DFT results

formula; case; method; remark; electronic free energy relative to AbbA BccB stacking with 3×10¹³ electrons per cm² [meV per unit cell]
a parallel bilayer of InSe midway between AbbA BccB and AbbA CaaC stacking; sites lettered from the bottom, anions in capitals, doped by two symmetric gates, carriers at 300 K, atoms held fixed; rev-vdW-DF2; not checked against measurements; 19.53